Simulation summary

- SbS (space group P-3m1), biaxially strained by +1% in the (0001) plane: r2SCAN+D4 energy difference ΔE with respect to the unstrained lattice 1.417 meV/atom, avg. in-plane stress (+ = tension) 0.866 GPa
- SrBaNH (space group Cm), under biaxial strain of +2% in the (010) plane, other dimensions fixed: DFT (r2SCAN) energy difference ΔE with respect to the unstrained lattice 3.779 meV/atom, avg. in-plane stress (+ = tension) 1.569 GPa
- In<sub>4</sub>PdNi<sub>3</sub>Sr<sub>4</sub> (space group Pm), biaxially strained by +2% in the (010) plane: DFT (PBEsol) (remark: doubtful) energy difference ΔE with respect to the unstrained lattice 3.549 meV/atom
- Ti<sub>8</sub>Ge (space group I4/mmm), uniaxial strain ε = +2% along [110]: GFN1-xTB (tight binding) energy difference ΔE with respect to the unstrained lattice 2.347 meV/atom, longitudinal stress in uniaxial tension (+) or compression (−) 2.149 GPa
- Co<sub>2</sub>Fe<sub>7</sub> (space group P-3m1), under biaxial strain of +1.5% in the (0001) plane, other dimensions fixed: DFT (PBEsol) (remark: doubtful) energy difference ΔE with respect to the unstrained lattice 7.062 meV/atom
- InGaP2 (space group P3m1), +3% biaxial strain in the (0001) plane, other dimensions held: DFT (PBEsol) energy difference ΔE with respect to the unstrained lattice 20.36 meV/atom, avg. in-plane stress (+ = tension) 4.582 GPa
- RuAl2 (space group I4/mmm), +1.5% biaxial strain in the (100) plane, other dimensions held: DFT (PBEsol) energy difference ΔE with respect to the unstrained lattice 7.451 meV/atom, avg. in-plane stress (+ = tension) 5.793 GPa
- ordered Li<sub>2</sub>Si<sub>0.5</sub>Ge<sub>0.5</sub>S<sub>3</sub> (space group Cm), biaxially strained by +1.5% in the (001) plane: DFT (r2SCAN) energy difference ΔE with respect to the unstrained lattice 2.020 meV/atom, avg. in-plane stress (+ = tension) 1.158 GPa